1. ordered Al0.25In0.75N (space group #221), on the lattice of ScIn3N4: PET-OMAD-S (machine-learned potential) longitudinal sound velocity v_l (polycrystalline) 6.256 km s⁻¹, v_t (polycrystal) 3.644 km s⁻¹, Debye temperature derived from elastic moduli 521.8 K
2. NbZrO4 (space group #115), +1.5% biaxial strain in the (001) plane: optB88-vdW (remark: doubtful: the average over energy may be far from the value at the Fermi level itself, and can even change the other way) average DOS within approximately ±0.2 eV of the Fermi level 0.667 states/eV per atom
3. KCuAgI3 (space group Pmm2): PBEsol ΔE_f -0.73 eV/atom
4. ordered Mg0.5Zn0.5O (space group #156): SevenNet-l3i5 (machine-learned potential) atomic volume 12.3 Å³ per atom
5. AgBSn (space group #194): LDA softest optical mode frequency at q = 0 (negative if unstable) -177.7 cm-1
6. Al2GaAsSb2 (space group #156): MACE-MPA-0 (machine-learned potential) ΔE_f -0.24 eV/atom
7. VNbTiSi6 (space group #3): PBE atomic volume 13.9 Å³ per atom
8. BiGe2SbTe5 (space group #156): LDA hole effective mass m_h* harmonically averaged over directions 0.107 m_0
9. Na2HOI (space group #62): PBEsol Debye temperature derived from elastic moduli 162.1 K
10. ordered W0.25Mo0.75S0.75Se1.25 (space group #6): LDA calculated lowest direct bandgap 1.054 eV
11. rock-salt hafnium carbide: PBEsol atomic volume 12.3 Å³ per atom
12. HfFe2CaO6 (space group #155), at 1.5 GPa: SevenNet-0 (machine-learned potential) atomic volume 11.3 Å³ per atom